Formula, Space group, Case, Method, Result
PtGe2, Fm-3m, "(311) surface, 9.0 Å film", TM, density of states within about 0.2 eV of the Fermi level 0.393 states/eV per atom
Al₃Zn₂NiY₃, P6̄2m, -, optB86b-vdW, density of states within about 0.2 eV of the Fermi level 0.689 states/eV per atom
W₃Nb₄(0001), R3̄m, d_slab = 13.0 Å, r2SCAN+SOC, density of states within about 0.2 eV of the Fermi level 0.785 states/eV per atom
Fe4Pt4Ni, I4/mmm, "(110) surface, 11.4 Å film", DFT (LDA), density of states within about 0.2 eV of the Fermi level 1.067 states/eV per atom; spin polarisation near the Fermi level -57.39 %; largest spin moment on one atom 3.111 μB